Within r²SCAN, Rb₂₄Pb₇MnF₄₈ in #2 is found to have a maximum local magnetic moment of 2.44 Bohr magnetons, a magnetization of 0.00 T and an energy advantage of parallel spin alignment over the best alternative arrangement of -9 meV per magnetic atom.